Computed values

According to r²SCAN, MnNb3Sb2 in P2_1/m, #11 has a theoretical bandgap energy of 0.00 eV.

At the r²SCAN level, BiAlO3 in R-3 shows an εs of 7.3. When BiAlO3 (rhombohedral, R3c) is measured, the static permittivity is 94.2 (ceramic, 298 K).